Within PET-MAD-S 1.6 (machine-learned potential), TiNb₂Mo₃ (010) (Cmm2, No. 35) (9.0 Å film) is found to have a specific surface energy of 2.5 J/m^2. Within PET-OMAD-S (machine-learned potential), the (100) surface of Pt3Cu4 (C2/m) (5.2 Å film) is found to have a specific surface energy of 1.8 J/m^2.